Calculated properties

compound  space group  system  functional  remark  result
an O vacancy near the interface of amorphous HfO2 on amorphous SiO2  -  1.5 Å into the amorphous SiO2 from interface 1  HSE06  one site in one model; this method missed its lab check  transition level above valence band of amorphous HfO2 (+2/0) 3.43 eV
a-InGaZnO4 (low density, 5.24 g/cc)  -  Zn atom (neighbours O at 1.94, 1.95, 2.08 and 2.08 Å; nearest metal Zn at 3.09 Å; 2.57 Å from the defect) at interstitial H (charge +1; as a hydroxyl; nearest metals Zn at 2.5 Å, Zn at 2.6 Å, Ga at 3.3 Å, Zn at 3.4 Å and In at 3.4 Å)  r2SCAN  not checked against measurements; a learned potential made the glass; includes a lasting rearrangement of the glass; without the cell's charged background, about 0.2 eV higher per unit of positive charge; with the core hole its sign may differ  initial-state Zn 1s binding-energy shift (relative to its element's mean in the defect-free film) 0.04 eV; initial-state Zn 1s binding-energy shift (relative to the same atom without the defect) -0.22 eV
OH/α-cristobalite SiO2(101) with 4.9 Si–H nm⁻²  -  undissociated, 0.61 molecules/nm²  r²SCAN+rVV10  not checked against measurements; at best metastable, as a reacted form is lower in r2SCAN+rVV10  adsorption energy (negative if bound) -0.14 eV
two-layer ZrSSe on PtSe2 heterostructure in the AbC AcB stacking, with S-Zr-Se sequence from the bottom in the top layer  -  anion positions in capital letters, lowest plane first, strained to remove the lattice mismatch  optB86b-vdW  not checked against measurements  electrostatic potential step (vacuum above minus below) 84.8 mV; interlayer shear mode of rigid layers 12.0 cm-1; interlayer breathing mode of rigid layers 27.9 cm-1
hydroxylated m-ZrO2(-111) at a bridging OH coverage of 4.5 nm⁻²  -  surface Zr atom (bonded to 6 O, and to Cl of the adsorbate; 1.5 Å below the adsorbate-free surface's top heavy atom) beside intact adsorbed AlMe2Cl, surface concentration Γ = 0.75 nm⁻²  PBEsol ΔSCF on r²SCAN+rVV10 geometries  its lab check passed, but had no case like this; partly dissociated, with a bond stretched by over 18%; a bond of the surface opens; less sure for a transition metal in a compound  core-level Zr 3d5/2 binding-energy shift (relative to the substrate's own line) 0.13 eV
aqueous cleavage of the Zn-O bond of Zn(OH)(H2O)2-OGa(OH)2(H2O) (a cluster model of an oxide of In, Ga, Zn or Sn, such as IGZO or ITO) by HF with H3O⁺  -  3 additional H2O treated explicitly, pre-associated etchant at 1 mol dm⁻³, initial addition of the new group to the metal as an alternative to the lowest route found  ωB97M-V/SMD//B3LYP-D4  this method missed its lab check; the metal has fewer neighbors than in many solids, so may react far more easily than its film; the metal may hold too few waters; ωB97M-V's barriers on metals are below measured ones; forms with a further bridge, which can be much lower, were left out  Gibbs energy barrier at 25 °C (largest rise from the reactants or any minimum reached first) 35.2 kJ/mol
sapphire (Al2O3)  -  nearest-neighbor Si_Al–Si_Al pair, charge -2, C3 symmetry, local vibrational mode: the highest of 2, 2-fold degenerate  HSE06 at r²SCAN's lattice  its lab check passed, but had no case like this  harmonic wavenumber 985 cm-1
fluorine-terminated silicon (100) in the 2×1 reconstruction (one F at each end of every dimer)  -  one impact of a neutral 50 eV Ar atom, normal incidence, aim point 0.1 Å from the highest-lying Si, line–atom distances 0.59 Å (F, 1.5 Å above top) and 0.10 Å (Si, at top), 0 K slab, depth = distance below the highest host atom, negative when above  r²SCAN molecular dynamics  one trajectory, not a mean  distance from the projectile to its nearest atom (at 0.8 fs) 3.23 Å; distance from the projectile to its nearest atom (at 5 fs) 2.59 Å; distance from the projectile to its nearest atom (at 9.2 fs) 1.98 Å; distance from the projectile to its nearest atom (at 13.6 fs) 1.47 Å; distance from the projectile to its nearest atom (at 16.7 fs) 1.38 Å; distance from the projectile to its nearest atom (at 19.1 fs) 1.50 Å
A-La2O3  -  Ge_La, total spin moment of 1 μB in the 0 charge state and 0 μB in the -1 charge state, with a metastable structure in the 0 charge state  r²SCAN + one-dimensional multiphonon theory with HSE06 coupling  one charge is never the lowest (negative U); depends on where the coupling is taken; such values missed their lab check badly, and real capture can be far faster  direct multiphonon capture cross-section at 300 K (electron capture at charge 0) 5e-20 cm²
surface reaction CH3CH2I_ads → CH2CH2I_ads + H_ads on Ir(111) with 2.9 × 10¹⁴ cm⁻² of preadsorbed PF3  -  surface cell area 1.03 nm²  optB88-vdW//rev-vdW-DF2  not checked against measurements  reaction energy (each species adsorbed separately) 0.22 eV
Nb4N3  I4/mmm  Cd on N's site, the lowest of the inequivalent sites, rich limits set by the pure elements or spontaneous vacancies, ignoring other compounds  RPBE on r²SCAN geometries  not checked against measurements  solution energy (Nb-rich, Cd from bulk Cd) 7.01 eV; solution energy (N-rich, Cd from bulk Cd) 8.84 eV
hydroxylated monoclinic HfO2(-111), with 2.3 terminal OH, 2.3 bridging OH and 2.3 H2O per nm²  -  C atom (in C4H10AlO; bonded to 3 H and Al) of the adsorbed product of the step O-H* + AlMe2(OiPr) → O-AlMe(OiPr)* + CH4, coverage 0.76 per nm²  r²SCAN on r²SCAN+rVV10 geometries  the product may have lower forms  Bader charge of C (ground state) -0.68 e; Bader charge of C (with the core hole, counting its charge) -1.35 e; adsorbate's gain of Bader electrons with the core hole (which overstates the charge transfer) 0.12